DFT results

We ran r²SCAN on the (10-10) surface of Zr2ZnN (P63/mmc) and found that its γ_surf is 1.4 J/m². We ran r²SCAN on the (10-10) facet of Zn4InGaO7 (P6_3/mmc, no. 194) and found that its γ_surf is 1.1 J/m². When the (001) facet of Ba8Ca7HgMo8F56 (P1, no. 1) is calculated with r²SCAN+U, the γ_surf is 0.5 J/m². When the (021) facet of C49 TiSi2 is calculated with r²SCAN+rVV10, the γ_surf is 1.9 J/m². When the (101) facet of ScZr4N4 (C2/m, no. 12) is calculated with r²SCAN, the γ_surf is 1.6 J/m². We ran r²SCAN on the (20-5) surface of KCu3Sb2 (C2/m) and found that its γ_surf is 0.4 J/m². We ran r²SCAN on the (110) facet of chalcopyrite MgGeAs2 and found that its γ_surf is 0.7 J/m². When the (111) facet of antiperovskite Ti3InN is calculated with r²SCAN, the γ_surf is 1.9 J/m². When the (11-20) facet of MoCr7 (R-3m, no. 166) is calculated with r²SCAN, the γ_surf is 2.7 J/m². We ran r²SCAN on the (101) surface of Rb8KNa15Sb8Se32 (I-4) and found that its γ_surf is 0.2 J/m². We ran r²SCAN on the (010) surface of Cs12MnIr3F28 (Immm) and found that its γ_surf is 0.2 J/m². We ran r²SCAN on the (010) facet of CaSiO3 (C2/c, no. 15) (remark: perhaps lowered by a distortion) and found that its γ_surf is 0.9 J/m². We ran r²SCAN on the (100) facet of Mg3Zn12SnTe16 (I-4m2, no. 119) and found that its γ_surf is 0.3 J/m². We ran r²SCAN+rVV10 on the (150) facet of CaBi2 (Cmcm, no. 63) and found that its γ_surf is 0.6 J/m². We ran r²SCAN+rVV10 on the (310) facet of Ga2GeI8 (C2/m, no. 12) and found that its γ_surf is 0.1 J/m². When the (110) facet of YAl2N3 (Cmc2_1, no. 36) is calculated with r²SCAN, the γ_surf is 1.8 J/m². We ran PBEsol on the (101) surface of ε-Ti2N (P42/mnm) and found that its γ_surf is 2.8 J/m². When the (101) surface of Zr5Ge4 (P41212) is calculated with r²SCAN, the γ_surf is 1.7 J/m². When the (0001) facet of Zr3Co (P-3m1, no. 164) is calculated with r²SCAN, the γ_surf is 1.5 J/m². We ran r²SCAN on the (211) facet of V6SiSb (Pm-3, no. 200) and found that its γ_surf is 2.3 J/m². When the (123) facet of Cu5Au6 (Immm, no. 71) is calculated with RPBE, the γ_surf is 0.7 J/m². When the (110) facet of Mo3Ir (Pm-3n, no. 223) is calculated with PBEsol, the γ_surf is 3.2 J/m². We ran r²SCAN on the (021) facet of CaZn15Si8O40 (P1, no. 1) and found that its γ_surf is 0.7 J/m². When the (211) facet of Th2C (Fd-3m, no. 227) is calculated with r²SCAN, the γ_surf is 1.1 J/m². We ran rev-vdW-DF2 on the (0001) facet of 1T-TaS2 (P-3m1, no. 164) and found that its γ_surf is 0.2 J/m². We ran r²SCAN on the (001) facet of YTa2N4 (Cmcm, no. 63) and found that its γ_surf is 1.9 J/m². We ran r²SCAN+rVV10 on the (010) facet of Zr3CBi (Cmcm, no. 63) and found that its γ_surf is 1.4 J/m². We ran r²SCAN+rVV10 on the (123) facet of Ca3Ni2Ga9 (Immm, no. 71) (nonmagnetic calculation) and found that its γ_surf is 1.2 J/m². We ran r²SCAN+rVV10 on the (301) facet of Mg8Al (I4/mmm, no. 139) and found that its γ_surf is 0.7 J/m². When the (210) surface of Hf2TiSi2 (P4/mbm) is calculated with PBEsol, the γ_surf is 2.5 J/m². When the (11-3) facet of SnH4 (C2/c, no. 15) is calculated with r²SCAN+rVV10, the γ_surf is 0.1 J/m². We ran r²SCAN on the (331) surface of Co8N (Fm-3m) and found that its γ_surf is 2.3 J/m².